Calculations on Mo vacancy in Mg2Mo3O8 (space group P63mc) (in the growth that favours it most) with r2SCAN with HSE06 band edges yield a formation energy with Fermi level at valence band top (charge +2) of 0.42 eV, a formation energy with Fermi level at valence band top (charge +1) of 1.13 eV, a formation energy with Fermi level at valence band top (charge 0) of 2.27 eV, a formation energy with Fermi level at valence band top (charge -1) of 3.99 eV and a formation energy with Fermi level at valence band top (charge -2) of 6.14 eV.

Calculations on the lithium self-interstitial in Li3BS3 (space group Pnma) with r2SCAN with HSE06 band edges (remark: further charges may be stable) yield a unpaired electrons (charge +1) of 0.00 and a unpaired electrons (charge 0) of 1.

Calculations on the (110) surface of ZnSn2O5 (space group Cmcm) (terminated by 2 O, with O beneath) with r2SCAN yield an outer atoms move out from slab middle (O) of -0.03 Å.

With r2SCAN, we obtain for the (101) surface of SrPd2Al9 (space group I41/amd) (terminated by a half-occupied layer of Pd, with 2 Al beneath) a work function of 3.89 eV.

Calculations on the (100) surface of ThSe2 (space group Pnma) (Se-terminated, with Se beneath) with r2SCAN+rVV10 yield a computed gap at face of 0.92 eV.

Calculations on a vacant beryllium site in Be2SnGeP4 (space group I-4) (Wyckoff position 2c at (0, 0.5, 0.25)) with HSE06 (remark: further charges may be stable) yield a transition level above valence band (+2/+1) of 0.42 eV, a transition level below conduction band (+2/+1) of 1.21 eV, a transition level above valence band (+1/-2) of 0.75 eV and a transition level below conduction band (+1/-2) of 0.88 eV.

With HSE06, we obtain for the (101) surface of Ti3Ni4Sb4 (space group I-42m) (Ni-terminated, with TiSb and Ni beneath, from the bulk band edges) an ionization energy of 4.64 eV.

With r2SCAN with HSE06 band edges, we obtain for interstitial hydrogen in Y4GeO8 (space group Pnma) (growth conditions most conducive to defect formation) a formation energy with Fermi level at valence band top (charge +1) of -1.45 eV and a formation energy with Fermi level at valence band top (charge -1) of 4.53 eV.